DFT results

[r²SCAN+rVV10 shifted to the HSE06 gap] Rb2Na2PuSe4 (C2/m, monoclinic): long-wavelength index of refraction = 2.31, high-frequency dielectric constant = 5.35, 589 nm refractive index = 2.36, long-wavelength birefringence = 0.231, optical birefringence at 589 nm = 0.486, direct-transition absorption onset at α = 1 × 10⁴ cm⁻¹ = 1.45 eV
[r²SCAN+rVV10 shifted to the HSE06 gap] Cs2GeSe2S (C2/m): long-wavelength index of refraction = 2.02, high-frequency dielectric constant = 4.08, 589 nm refractive index = 2.10, long-wavelength birefringence = 0.166, optical birefringence at 589 nm = 0.207, reciprocal dispersive power = 16
[r²SCAN shifted to the HSE06 gap] TaIrSn (F-43m): long-wavelength index of refraction = 3.91, high-frequency dielectric constant = 15.3, 589 nm refractive index = 4.71, direct-transition absorption onset at α = 1 × 10⁴ cm⁻¹ = 2.34 eV, theoretical offset of the absorption onset above the band gap = 0.73 eV, direct-transition absorption onset at α = 10 × 10⁴ cm⁻¹ = 2.56 eV
[r²SCAN+rVV10 shifted to the HSE06 gap] C13H13BrN2O2 (P21): long-wavelength index of refraction = 1.71, high-frequency dielectric constant = 2.93, 589 nm refractive index = 1.74, long-wavelength birefringence = 0.199, optical birefringence at 589 nm = 0.219, reciprocal dispersive power = 35
[r²SCAN+rVV10 shifted to the HSE06 gap] SrCaMgAsP (Cmc21, orthorhombic): long-wavelength index of refraction = 2.72, high-frequency dielectric constant = 7.42, 589 nm refractive index = 3.10, long-wavelength birefringence = 0.042, optical birefringence at 589 nm = 0.067, direct-transition absorption onset at α = 1 × 10⁴ cm⁻¹ = 2.20 eV
[r²SCAN+U shifted to the HSE06 gap] Ce5Ta2O12 (C2/m): long-wavelength index of refraction = 2.18, high-frequency dielectric constant = 4.74, long-wavelength birefringence = 0.316, optical birefringence at 589 nm = 1.357, direct-transition absorption onset at α = 1 × 10⁴ cm⁻¹ = 1.71 eV, theoretical offset of the absorption onset above the band gap = 0.21 eV
[r²SCAN shifted to the HSE06 gap] Cu2ZnSnSe3S (P1, triclinic): long-wavelength index of refraction = 3.09, high-frequency dielectric constant = 9.55, 589 nm refractive index = 3.78, long-wavelength birefringence = 0.053, optical birefringence at 589 nm = 0.392, direct-transition absorption onset at α = 1 × 10⁴ cm⁻¹ = 0.95 eV
[r²SCAN shifted to the HSE06 gap] Ba2TaO5 (Pnma, orthorhombic): long-wavelength index of refraction = 2.13, high-frequency dielectric constant = 4.55, 589 nm refractive index = 2.42, long-wavelength birefringence = 0.301, optical birefringence at 589 nm = 0.605, direct-transition absorption onset at α = 1 × 10⁴ cm⁻¹ = 2.34 eV
[r²SCAN+rVV10 shifted to the HSE06 gap] LiCeBiS4 (Imma, orthorhombic): long-wavelength index of refraction = 2.65, high-frequency dielectric constant = 7.01, 589 nm refractive index = 3.07, long-wavelength birefringence = 0.072, optical birefringence at 589 nm = 0.216, direct-transition absorption onset at α = 1 × 10⁴ cm⁻¹ = 1.86 eV
[r²SCAN shifted to the HSE06 gap] Sr2GaVO6 (Fm-3m, cubic): long-wavelength index of refraction = 2.32, high-frequency dielectric constant = 5.39, 589 nm refractive index = 2.49, reciprocal dispersive power = 9.3, direct-transition absorption onset at α = 1 × 10⁴ cm⁻¹ = 2.99 eV, theoretical offset of the absorption onset above the band gap = 0.17 eV
[r²SCAN shifted to the HSE06 gap + SOC] Ba2IClF2 (P4mm, tetragonal): long-wavelength index of refraction = 1.79, high-frequency dielectric constant = 3.19, 589 nm refractive index = 1.82, long-wavelength birefringence = 0.021, optical birefringence at 589 nm = 0.023, reciprocal dispersive power = 38
[r²SCAN+rVV10 shifted to the HSE06 gap] Cs2GdScSe4 (P-3m1, trigonal): long-wavelength index of refraction = 2.37, high-frequency dielectric constant = 5.60, 589 nm refractive index = 2.56, long-wavelength birefringence = 0.098, optical birefringence at 589 nm = 0.157, direct-transition absorption onset at α = 1 × 10⁴ cm⁻¹ = 2.97 eV
[r²SCAN+U shifted to the HSE06 gap] C16H12N4O22Rb2U (P-1, triclinic): long-wavelength index of refraction = 1.67, high-frequency dielectric constant = 2.79, 589 nm refractive index = 1.70, long-wavelength birefringence = 0.196, optical birefringence at 589 nm = 0.226, reciprocal dispersive power = 27
[r²SCAN+rVV10 shifted to the HSE06 gap] TlYI4 (C2/m, monoclinic): long-wavelength index of refraction = 2.15, high-frequency dielectric constant = 4.64, 589 nm refractive index = 2.27, long-wavelength birefringence = 0.129, optical birefringence at 589 nm = 0.172, direct-transition absorption onset at α = 1 × 10⁴ cm⁻¹ = 3.08 eV
[r²SCAN+rVV10 shifted to the HSE06 gap] C11H15N5OS2 (P-1, triclinic): long-wavelength index of refraction = 1.73, high-frequency dielectric constant = 3.00, 589 nm refractive index = 1.76, long-wavelength birefringence = 0.169, optical birefringence at 589 nm = 0.185, reciprocal dispersive power = 30
[r²SCAN+U shifted to the HSE06 gap] Ca3NiMnO6 (R-3c, rhombohedral): long-wavelength index of refraction = 2.07, high-frequency dielectric constant = 4.29, 589 nm refractive index = 2.14, long-wavelength birefringence = 0.080, optical birefringence at 589 nm = 0.093, reciprocal dispersive power = 23
[r²SCAN shifted to the HSE06 gap] CsBrF2 (R-3m, rhombohedral): long-wavelength index of refraction = 1.52, high-frequency dielectric constant = 2.30, 589 nm refractive index = 1.53, long-wavelength birefringence = 0.272, optical birefringence at 589 nm = 0.294, reciprocal dispersive power = 42
[r²SCAN+rVV10 shifted to the HSE06 gap] C6H14CuO8 (P21/c, monoclinic): long-wavelength index of refraction = 1.55, high-frequency dielectric constant = 2.42, 589 nm refractive index = 1.57, long-wavelength birefringence = 0.089, optical birefringence at 589 nm = 0.093, reciprocal dispersive power = 70
[r²SCAN+rVV10 shifted to the HSE06 gap] C3H12BiCl3N6S3 (Cc, monoclinic): long-wavelength index of refraction = 1.93, high-frequency dielectric constant = 3.74, 589 nm refractive index = 2.01, long-wavelength birefringence = 0.069, optical birefringence at 589 nm = 0.081, reciprocal dispersive power = 17
[r²SCAN+rVV10 shifted to the HSE06 gap] Rb6CaCl8 (R-3, rhombohedral): long-wavelength index of refraction = 1.58, high-frequency dielectric constant = 2.51, 589 nm refractive index = 1.60, long-wavelength birefringence = 0.003, optical birefringence at 589 nm = 0.003, reciprocal dispersive power = 50
[r²SCAN shifted to the HSE06 gap] Rb3CmO4 (P2/c): long-wavelength index of refraction = 1.98, high-frequency dielectric constant = 3.94, 589 nm refractive index = 1.98, long-wavelength birefringence = 0.312, optical birefringence at 589 nm = 0.543, direct-transition absorption onset at α = 1 × 10⁴ cm⁻¹ = 1.77 eV
[r²SCAN shifted to the HSE06 gap] Ca2BeN2 (I4/mmm, tetragonal): long-wavelength index of refraction = 2.21, high-frequency dielectric constant = 4.90, 589 nm refractive index = 2.35, long-wavelength birefringence = 0.229, optical birefringence at 589 nm = 0.301, direct-transition absorption onset at α = 1 × 10⁴ cm⁻¹ = 2.98 eV
[r²SCAN+rVV10 shifted to the HSE06 gap] KCrP2Se3S4 (C2): long-wavelength index of refraction = 2.40, high-frequency dielectric constant = 5.77, 589 nm refractive index = 2.59, long-wavelength birefringence = 0.215, optical birefringence at 589 nm = 0.305, direct-transition absorption onset at α = 1 × 10⁴ cm⁻¹ = 2.74 eV
[r²SCAN shifted to the HSE06 gap + SOC] PbGa2Cl2F6 (P-3m1): long-wavelength index of refraction = 1.57, high-frequency dielectric constant = 2.45, 589 nm refractive index = 1.58, long-wavelength birefringence = 0.058, optical birefringence at 589 nm = 0.061, reciprocal dispersive power = 43